First-principles data

compound; case; functional; remark; length of the Cl–Al bond formed in the reaction, in the product geometry [Å]
fluorinated α-Al2O3(0001), with 15.3 F per nm²; ligand transfer F* + AlCl(CH3)2 → Cl* + AlF(CH3)2, which hands Cl to a top Al atom (originally bonded to 3 O and 3 F), 1.37 nm² cell; r2SCAN+rVV10; "a surface atom is also pulled from its site; the product has a lower form"; 2.05
α-AlF3(01-12) at the hexacoordinated surface site; ligand transfer F* + SiCl4 → Cl* + SiFCl3, which hands Cl to a top Al atom (originally bonded to 6 F), 1.92 nm² cell; r2SCAN+rVV10; -; 2.14